DFT results

## Cu6TaNbTe8 [P-42m], neutral Ta_{Cu} center (site 2 of 3), supercell of 32 atoms
DFT (PBE) results
remark: doubtful: the moment doesn't fit the electron count, so bands are partly filled on this k-mesh
net spin magnetic moment per cell: 0.875 μB
maximum atom-resolved spin moment: 0.285 μB

## In6Sn [C2/m], (110) surface, 9.7 Å film
DFT (PBE) results
calculated energy band gap: 0.0 eV

## AlInGa8Sb10 [Pm]
DFT (PBEsol) results
ρ: 5.433 g/cm³
avg. NN distance rNN: 2.652 angstrom
lattice constant a: 7.535 angstrom
unit-cell edge length b: 4.379 angstrom
c-axis lattice parameter: 17.93 angstrom
β (conventional cell): 97.84 deg

## ScInGaAl2N5 [Cm]
DFT (PBEsol) results
ρ: 4.798 g/cm³
avg. NN distance rNN: 1.944 angstrom
lattice constant a: 17.18 angstrom
unit-cell edge length b: 3.251 angstrom
c-axis lattice parameter: 4.541 angstrom
β (conventional cell): 105.3 deg

## MoSiC2 [R3m], neutral Mo_{i} center, supercell of 28 atoms
DFT (PBEsol) results
density of states within about 0.4 eV of the Fermi energy: 0.408 states/eV per atom

## BaPt2S3 [P4_12_12], neutral Va_{Pt} center, supercell of 24 atoms
DFT (PBE) results
average outward breathing displacement of the defect's nearest neighbours: 0.086 angstrom
displacement d_max of the most displaced host atom: 0.407 angstrom

## NaLi3H4 [Pm-3m]
DFT (PBE) results
remark: doubtful
harmonic mean of the directional hole effective masses: 0.693 m0

## rock-salt NaCl [Fm-3m], (110) surface, 21.8 Å film
HSEsol results
calculated energy band gap: 5.7 eV
experimental value: bulk NaCl (Fm-3m): band gap 9.0 eV

## NbSnS2Se2 [Pm], sheet, 2 layers
r²SCAN+rVV10 results
workfunction: 5.6 eV

## Sn2CGe [P3m1]
DFT (PBE) results
formation energy from the elements: 0.7 eV per atom

## PbSn3O8 [Cmmm]
DFT (PBEsol) results
formation energy from the elements: -1.6 eV per atom

## In5PAs4 [Cm], Te substituting for As (site 1 of 4), 1 in 12
DFT-LDA results
calculated electronic gap between occupied and empty levels: 0.000 eV